When monoclinic PdPt3Ge2Si2 (space group Pm, no. 6) is calculated with DFT-PBE (remark: doubtful: it includes the strain energy of another functional's geometry), the energy of mixing from Pd2GeSi and Pt2GeSi in the Pmn21 structure is -12.35 meV/atom.